Calculated properties

ordered ZnTe0.5S0.5 (space group Pmc2_1) by r2SCAN meta-GGA -> density 5.065 g/cm³, mean distance to the nearest neighbour 2.424 Å, mean distance from S to its 4 nearest neighbours 2.370 Å, mean distance from Te to its 4 nearest neighbours 2.624 Å